Ca8PtIn2 [C2/m, No. 12], (001) surface plane, slab thickness = 20.2 Å by GGA-PBEsol -> surface energy per unit area 0.76 J m⁻²
Ba2CuZn [Amm2, No. 38], (110) surface plane, slab thickness = 9.8 Å by r2SCAN meta-GGA -> surface energy per unit area 0.46 J m⁻²
Hf3Zn2 [P4/mmm, No. 123], (110) surface plane, slab thickness = 9.1 Å by GGA-PBEsol -> surface energy per unit area 1.93 J m⁻²
Sr2Sc2O5 [C2/m, No. 12], (110) surface plane, slab thickness = 7.7 Å by HISS (remark: doubtful: it includes the strain energy of another functional's geometry) -> surface energy per unit area 1.11 J m⁻²
CsPdCl3 [Ibam], (010) surface, 13.6 Å film by r2SCAN meta-GGA -> surface energy per unit area 0.18 J m⁻²
Ti4AlSb [C2/m, No. 12], (110) surface plane, slab thickness = 3.4 Å by GGA-PBEsol -> surface energy per unit area 2.03 J m⁻²
RhNiCu2 [C2/m], (010) surface, 6.4 Å film by SevenNet-l3i5 (machine-learned potential) -> surface energy per unit area 1.91 J m⁻²
InSnI3 [C2/m, No. 12], (110) surface plane, slab thickness = 12.9 Å by r²SCAN+rVV10 (remark: doubtful: it includes the strain energy of another functional's geometry) -> surface energy per unit area 0.19 J m⁻²
Bi3InSe6 [Cmc21], (100) surface, 11.5 Å film by GGA-PBEsol -> surface energy per unit area 0.36 J m⁻²
HfZrN2 [Pmmn, No. 59], (010) surface plane, slab thickness = 9.0 Å by GGA-PBEsol -> surface energy per unit area 1.75 J m⁻²
In5N2PAs2 [Imm2, No. 44], (100) surface plane, slab thickness = 7.8 Å by r2SCAN meta-GGA -> surface energy per unit area 0.60 J m⁻²
Hf2CoN2 [I4/mmm, No. 139], (001) surface plane, slab thickness = 17.4 Å by r2SCAN meta-GGA (remark: doubtful: the cells may be in different spin or electronic states, so their differences needn't come from the stated change) -> surface energy per unit area 1.59 J m⁻²